{"formula": "Ta₄Mo", "sg": "R3̄m, No. 166", "xc": "PBEsol+DMFT", "largest lasting magnetic moment of any d shell in the paramagnetic regime [μ_B]": 0.059, "maximum equal-time d-shell moment [μ_B]": 1.717, "mass enhancement m*/m": 1.015}
{"formula": "Mo₂C", "sg": "P3̄m1, No. 164", "xc": "PBEsol+DMFT", "largest lasting magnetic moment of any d shell in the paramagnetic regime [μ_B]": 0.080, "maximum equal-time d-shell moment [μ_B]": 1.749, "mass enhancement m*/m": 1.107}
{"formula": "Mn3CuN", "sg": "P-4m2", "xc": "PBEsol+DMFT", "largest lasting magnetic moment of any d shell in the paramagnetic regime [μ_B]": 2.445, "maximum equal-time d-shell moment [μ_B]": 2.956}
{"formula": "YVN₂", "sg": "R3̄m, No. 166", "case": "cell parameters taken from YTaN₂", "xc": "PBEsol+DMFT", "largest lasting magnetic moment of any d shell in the paramagnetic regime [μ_B]": 1.057, "maximum equal-time d-shell moment [μ_B]": 1.962, "mass enhancement m*/m": 2.301}
{"formula": "MoSn₃S₇Se", "sg": "P3m1, No. 156", "xc": "PBEsol+DMFT", "largest lasting magnetic moment of any d shell in the paramagnetic regime [μ_B]": 0.742, "maximum equal-time d-shell moment [μ_B]": 1.995, "mass enhancement m*/m": 1.643}
{"formula": "RuSn", "sg": "Pm3̄m, No. 221", "xc": "PBEsol+DMFT", "largest lasting magnetic moment of any d shell in the paramagnetic regime [μ_B]": 0.064, "maximum equal-time d-shell moment [μ_B]": 1.429, "mass enhancement m*/m": 1.152}
{"formula": "Sc₂RuAl", "sg": "Fm3̄m, No. 225", "xc": "PBEsol+DMFT", "largest lasting magnetic moment of any d shell in the paramagnetic regime [μ_B]": 0.074, "maximum equal-time d-shell moment [μ_B]": 1.464, "mass enhancement m*/m": 1.055}
{"formula": "FeAgO₄", "sg": "I4̄, No. 82", "xc": "PBEsol+DMFT", "largest lasting magnetic moment of any d shell in the paramagnetic regime [μ_B]": 0.860, "maximum equal-time d-shell moment [μ_B]": 1.883}
{"formula": "ZnV₂Ga₄", "sg": "I4/mmm, No. 139", "xc": "PBEsol+DMFT", "largest lasting magnetic moment of any d shell in the paramagnetic regime [μ_B]": 0.502, "maximum equal-time d-shell moment [μ_B]": 1.965, "mass enhancement m*/m": 1.506}
{"formula": "Ti₂MoAu", "sg": "Fm3̄m, No. 225", "xc": "PBEsol+DMFT", "largest lasting magnetic moment of any d shell in the paramagnetic regime [μ_B]": 0.148, "maximum equal-time d-shell moment [μ_B]": 1.696, "mass enhancement m*/m": 1.138}
{"formula": "La₂NiSb", "sg": "Amm2, No. 38", "case": "cell parameters taken from Sc₂NiSb", "xc": "PBEsol+DMFT", "largest lasting magnetic moment of any d shell in the paramagnetic regime [μ_B]": 0.040, "maximum equal-time d-shell moment [μ_B]": 0.981, "mass enhancement m*/m": 1.049}
{"formula": "FeBe3", "sg": "P4/mmm", "case": "+0.8% uniaxial strain along [110]", "xc": "PBEsol+DMFT", "remark": "not the ground state", "largest lasting magnetic moment of any d shell in the paramagnetic regime [μ_B]": 0.801, "maximum equal-time d-shell moment [μ_B]": 1.680, "mass enhancement m*/m": 2.384}
{"formula": "Fe₃CoNi₂Zn₂N₂", "sg": "Fmmm, No. 69", "xc": "PBEsol+DMFT", "largest lasting magnetic moment of any d shell in the paramagnetic regime [μ_B]": 1.776, "maximum equal-time d-shell moment [μ_B]": 2.302}
{"formula": "Ti₃S₅O", "sg": "P31m, No. 157", "xc": "PBEsol+DMFT", "largest lasting magnetic moment of any d shell in the paramagnetic regime [μ_B]": 0.036, "maximum equal-time d-shell moment [μ_B]": 1.373}
{"formula": "LiCaCoH6", "sg": "F-43m", "case": "+1% biaxial strain in the (110) plane", "xc": "PBEsol+DMFT", "largest lasting magnetic moment of any d shell in the paramagnetic regime [μ_B]": 0.000, "maximum equal-time d-shell moment [μ_B]": 1.184}
{"formula": "Pd₂RhAl₃", "sg": "P3̄m1, No. 164", "xc": "PBEsol+DMFT", "largest lasting magnetic moment of any d shell in the paramagnetic regime [μ_B]": 0.064, "maximum equal-time d-shell moment [μ_B]": 1.089, "mass enhancement m*/m": 1.037}
{"formula": "Ba2VO4", "sg": "I4/mmm", "case": "+3% biaxial strain in the (100) plane, other dimensions held", "xc": "PBEsol+DMFT", "largest lasting magnetic moment of any d shell in the paramagnetic regime [μ_B]": 0.984, "maximum equal-time d-shell moment [μ_B]": 1.560}
{"formula": "Hf₂NbC₃", "sg": "P3̄m1, No. 164", "xc": "PBEsol+DMFT", "largest lasting magnetic moment of any d shell in the paramagnetic regime [μ_B]": 0.067, "maximum equal-time d-shell moment [μ_B]": 1.647, "mass enhancement m*/m": 1.032}
{"formula": "Zr4CoAg", "sg": "P4/mmm", "xc": "PBEsol+DMFT", "largest lasting magnetic moment of any d shell in the paramagnetic regime [μ_B]": 0.648, "maximum equal-time d-shell moment [μ_B]": 1.542, "mass enhancement m*/m": 1.578}
{"formula": "MnInAl", "sg": "Pmmm, No. 47", "xc": "PBEsol+DMFT", "largest lasting magnetic moment of any d shell in the paramagnetic regime [μ_B]": 1.786, "maximum equal-time d-shell moment [μ_B]": 2.543, "mass enhancement m*/m": 4.078}
{"formula": "TiAl₂", "sg": "P6₂22, No. 180", "xc": "PBEsol+DMFT", "largest lasting magnetic moment of any d shell in the paramagnetic regime [μ_B]": 0.372, "maximum equal-time d-shell moment [μ_B]": 1.713, "mass enhancement m*/m": 1.230}
{"formula": "B20 RuSi", "case": "(001) in-plane biaxial strain of +0.75%", "xc": "PBEsol+DMFT", "largest lasting magnetic moment of any d shell in the paramagnetic regime [μ_B]": 0.051, "maximum equal-time d-shell moment [μ_B]": 1.420}
{"formula": "cubic double perovskite Sr₂MnTeO₆", "xc": "PBEsol+DMFT", "remark": "not the ground state", "largest lasting magnetic moment of any d shell in the paramagnetic regime [μ_B]": 4.766, "maximum equal-time d-shell moment [μ_B]": 4.791}
{"formula": "CoV", "sg": "Pm3̄m, No. 221", "xc": "PBEsol+DMFT", "largest lasting magnetic moment of any d shell in the paramagnetic regime [μ_B]": 0.828, "maximum equal-time d-shell moment [μ_B]": 1.988, "mass enhancement m*/m": 2.251}